We ran DFT-PBEsol on tetragonal Sn2SiGe3 (I-4m2) and found that its D(E) averaged from about 0.2 eV below to about 0.2 eV above EF is 0.041 states/eV per atom, its Voigt–Reuss–Hill shear modulus is 36.14 GPa, its VRH Young's modulus is 90.19 GPa, its stiffness matrix element C11 is 111.1 GPa, its stiffness matrix element C12 is 26.91 GPa and its stiffness matrix element C13 is 41.52 GPa.

When monoclinic Co3Ni2O8 (C2/m) is calculated with DFT-HSE06, the maximum local spin moment is 1.550 μB.

We ran DFT-PBEsol on orthorhombic Cu3Ag3Al2 (Pmm2) and found that its calculated bandgap energy is 0.00 eV.

When orthorhombic FeNiGe4 (Cmmm) is calculated with DFT-HSE06, the calculated bandgap energy is 0.00 eV.

When cubic Ba2NiSbO6 (Fm-3m) is calculated with SCAN, the D(E) averaged from about 0.4 eV below to about 0.4 eV above EF is 0.165 states/eV per atom.

We ran HISS on orthorhombic ZnAg5Nb2S8 (C222) (two widely spaced dopants) (remark: doubtful: it includes the strain energy of another functional's geometry) and found that its pair association energy (negative favors association) is 0.031 eV.

We ran DFT-HSE06 on a (100) slab of tetragonal TiMn2Ga5 (I4/mmm) (7.6-Å-thick slab) and found that its net magnetic moment μ is 0.97 μ_B/atom.

When tetragonal La2MoO5 (I4/m) is calculated with DFT-r2SCAN, the maximum local spin moment is 0.383 μB.

When a neutral vacant Ga site (VGa) in tetragonal FeNi6Ga (P4/mmm) (32-site supercell, all Δμ = 0 relative to the elemental phases) is calculated with DFT-r2SCAN, the E_f is 2.85 eV.

We ran BEEF-vdW on P incorporated on the C sublattice (PC) (next to 3 Mo and 3 Ti) in trigonal TiMo3C2N2 (P3m1) (1 out of 8) and found that its D(E) averaged from about 0.4 eV below to about 0.4 eV above EF is 0.406 states/eV per atom, its spin polarisation near the Fermi level is -9.50 %, its total spin moment ms of the cell is 2.581 μB and its maximum local spin moment is 0.469 μB.

When a (11-20) slab of rhombohedral CsAuF6 (R-3) (11.9-Å-thick slab) is calculated with DFT-PBEsol, the electron affinity (EA) is 6.40 eV.

When orthorhombic Sc4SnSe2S (Imma) is calculated with DFT-PBEsol, the D(E) averaged from about 0.4 eV below to about 0.4 eV above EF is 0.457 states/eV per atom, the Voigt–Reuss–Hill shear modulus is 47.18 GPa, the VRH Young's modulus is 119.4 GPa, the excess enthalpy over a mechanical mixture of Cmmm Sc4SnSe3 and Cmmm Sc4SnS3 is 22.47 meV/atom, the VRH Poisson's ratio is 0.265 and the longitudinal wave speed cL in a polycrystal is 5.432 km/s.